{"formula": "Ir3 Mg1 V2", "sg": "No. 123", "xc": "SevenNet-0 (machine-learned potential)", "bulk modulus B [GPa]": 239}
{"formula": "Bi1 Ga1 Ir2 Nb2", "sg": "No. 122", "xc": "DFT (PBEsol)", "formation energy per atom [eV atom⁻¹]": -0.35}
{"formula": "SnGe", "sg": "P63/mmc", "case": "(10-10) surface, 11.2 Å film, hydrogen-capped", "xc": "HSEsol", "theoretical lowest direct bandgap [eV]": 0.935}
{"formula": "(001)-oriented C3 Hf2 Ta2 surface", "sg": "No. 12", "case": "d_slab = 15.9 Å", "xc": "r2SCAN+SOC", "surface energy per unit area [J m-2]": 2.52}
{"formula": "Nb3Ru3GeSi2", "sg": "P-62m", "xc": "AM05", "remark": "doubtful: it includes the strain energy of another functional's geometry", "formation energy per atom [eV atom⁻¹]": -0.60}
{"formula": "(010)-oriented O6 Sr1 W2 surface", "sg": "No. 12", "case": "d_slab = 8.8 Å", "xc": "hybrid DFT (HSE06)", "surface energy per unit area [J m-2]": 0.88}
{"formula": "Al2 Ga2 Mn3", "case": "(100) film, slab thickness of about 8 Å, indexed in the ordered cell, Al atoms nearest the surface replaced with Sn", "xc": "DFT (r2SCAN)", "near-Fermi-level density of states (DOS, window half-width ≈ 0.2 eV) [states/eV per atom]": 0.479, "spin polarization around the Fermi energy [%]": -41.60, "max. atomic spin moment ms [Bohr magnetons]": 3.509}
{"formula": "LaPtAlSi2", "sg": "I4mm", "case": "neutral Al-on-La antisite, 45-atom cell", "xc": "hybrid DFT (HSE06)", "near-Fermi-level density of states (DOS, window half-width ≈ 0.4 eV) [states/eV per atom]": 0.291}